When the Ru(CO)₄⁻ + Br dissociation channel of isolated RuBr(CO)₄⁻ is calculated with ωB97M-V//ωB97X-D3(BJ) (remark: not checked against measurements), the dissociation energy at 0 K is 3.39 eV. We ran transition-state theory on rev-vdW-DF2//r2SCAN+rVV10 on MoCl5 adsorbed on a full inhibitor layer of aniline (bound by aniline → C6H6N* + ½ H2; 2.0 per nm²), less one molecule per cell, on bare W(110) (1.48 nm² cell, gas at 10 Pa) (remark: not checked against measurements; with estimated vibrations) and found that its log10 of the equilibrium fractional coverage by the intact molecule, ignoring reactions (400 °C) is 0.0. We ran LAK on r2SCAN geometries on InGaZnO₄ in the R3m structure with 25% Ti occupancy of the Zn positions (dopant density 3.1×10²¹ cm⁻³) (crystalline, Ga and Zn in distinct layers, ordered neutral dopants, lattice constants fixed at pristine r2SCAN values, SOC neglected) (remark: the same calculation in HSE06 missed its lab check; dopant states pin the Fermi level, so the carrier count is an estimate) and found that its rise of the absorption edge (undoped host with as many electrons in rigid bands) is 1.764 eV, its optical effective mass (undoped host with as many electrons in rigid bands) is 0.610 m_e and its unscreened plasma energy (undoped host with as many electrons in rigid bands) is 2.35 eV. When a H interstitial in α-Al₂O₃ (#167) is calculated with HSE06, the distance from the H atom to its nearest neighbour, O (charge +1) is 1.00 Å and the distance from the H atom to its nearest neighbour, Al (charge -1) is 1.66 Å. When substitutional vanadium on the Si site in β-Si₃N₄ (spin-polarized, total moment 2 μB at charge state -1 and 3 μB at charge state -2) is calculated with HSE06, the transition level above valence band (-1/-2) is 5.08 eV and the transition level below conduction band (-1/-2) is 0.68 eV. We ran r2SCAN on Ru on Zr's site in rock-salt ZrN (Fm-3m) (remark: not checked against measurements) and found that its relaxation volume is -3.8 Å³, its slope of the formation energy with tensile biaxial strain in the (001) plane is 99 meV/% and its slope of the formation energy with tensile strain under uniaxial stress along [100] is 41 meV/%. We ran rev-vdW-DF2//r2SCAN+rVV10 on the reaction Ni* + 2 Cl* + HCOOH(g) → Ni vacancy + NiCl(HCOO)(g) + HCl(g) at a top Ni atom (originally bonded to 5 Cl) on NiCl₂(101̄4) surface (1.44 nm² slab cell) (remark: r2SCAN+rVV10 missed its lab check on which materials etch) and found that its overall reaction energy per atom removed is 3.18 eV. When the isolated neutral H–Ru diatomic system (lowest state found, referenced to the free atoms) is calculated with scalar-relativistic r2SCAN (remark: not checked against measurements), the interaction energy (0.05 Å apart) is 8339.6 eV, the interaction energy (0.07 Å apart) is 5216.1 eV, the interaction energy (0.1 Å apart) is 3046.9 eV, the interaction energy (0.125 Å apart) is 2109.7 eV, the interaction energy (0.15 Å apart) is 1530.2 eV and the interaction energy (0.2 Å apart) is 895.1 eV.